Compound & Case & Method & Remark & Change in defect formation energy at -1.5% volumetric strain under hydrostatic deformation [meV] & Change in defect formation energy at +1.5% volumetric strain under hydrostatic deformation [meV] & Formation energy relative to the unstrained crystal at -2% biaxial strain in the (001) plane [meV] & Formation energy relative to the unstrained crystal at +2% biaxial strain in the (001) plane [meV] & ΔE_f at -1% strain under uniaxial stress along [100] [meV] & ΔE_f at +1% strain under uniaxial stress along [100] [meV] \\
\hline
fluorite-type NiSi2 & C-on-Si substitution & DFT-PBEsol & not checked against measurements & -121 & 116 & -97 & 93 & -12 & 14 \\